First-principles data

one-shot HSE06 on r2SCAN+rVV10 orbitals and geometries gives a freestanding (-111)-oriented monoclinic HfO2 (P21/c) thin film with a thickness of 8 cation layers (4 H2O adsorbed on each surface per 44 Å² cell) (remark: not checked against measurements; some molecules are loosely bound and turn easily; sensitive to the arrangement of H; the k-mesh can miss a band edge) a mean IE of the two faces of 6.22 eV, a mean electron affinity of the two faces of 0.61 eV and a calculated bandgap energy (counting any surface states) of 5.6 eV.